Crystal & System & Method & Remark & Result \\
\hline
free-standing (001) slab of tetragonal (P42/nmc) HfO2 with 3 cation layers & indices based on a 3.6 × 3.6 × 5.2 Å unit cell, bare surfaces, symmetry preserved & r2SCAN+rVV10 & this method missed its lab check; keeps its phase only while its symmetry is held & percent change in the distance between cation planes 1 and 2 with respect to the bulk (counting inward from each surface and averaging the two) 2.2 % \\
substrate-free Hf0.5Zr0.5O2 film with a thickness of 6 cation layers, cut parallel to the (010) plane of the polar Pca21 crystal & Ps along c, interleaved Hf and Zr atomic layers, double-sided NH3 adsorption, 2 per side per 27 Å² cell & r2SCAN+rVV10 & not checked against measurements & percent change in the distance between cation planes 1 and 2 with respect to the bulk (counting inward from each surface and averaging the two) -2.7 %; percent change in the distance between cation planes 2 and 3 with respect to the bulk (counting inward from each surface and averaging the two) 0.2 %; percent change in the distance between cation planes 3 and 4 with respect to the bulk (counting inward from each surface and averaging the two) -0.6 % \\
substrate-free ZrO2 film with a thickness of 6 cation layers, cut parallel to the (001) plane of the polar Pca21 crystal & 1 NH3 added per 27 Å² cell on each of the two surfaces, polar c axis, (+) and (−) faces those of the as-cut slab & r2SCAN+rVV10 & not checked against measurements; the film left that phase as it relaxed, and what it became depends on the search & relaxation of the metal-layer spacing d_1,2 compared with the bulk crystal (first layer on the positive side of the polarization) -10.1 %; relaxation of the metal-layer spacing d_2,3 compared with the bulk crystal (first layer on the positive side of the polarization) 12.1 %; relaxation of the metal-layer spacing d_3,4 compared with the bulk crystal (first layer on the positive side of the polarization) -9.0 %; relaxation of the metal-layer spacing d_4,5 compared with the bulk crystal (first layer on the positive side of the polarization) 12.1 %; relaxation of the metal-layer spacing d_5,6 compared with the bulk crystal (first layer on the positive side of the polarization) -10.1 % \\